{"formula": "a-InGaZnO₄ at a low density of 5.53 g/cm³", "case": "O atom (bonded to 2 In, 1 Ga and 1 Zn; 3.54 Å from the defect) at an O vacancy holding one H (charge +1; as H on metal; the missing O was bonded to 2 In and 1 Zn; nearest metals In at 1.9 Å, In at 2.0 Å, In at 3.2 Å, Zn at 3.4 Å and In at 3.4 Å)", "xc": "HSE06 on r2SCAN geometries", "remark": "such values missed their lab check; a learned potential made the glass; includes a lasting rearrangement of the glass", "¹⁷O quadrupole coupling constant (C_Q) [MHz]": 2.23}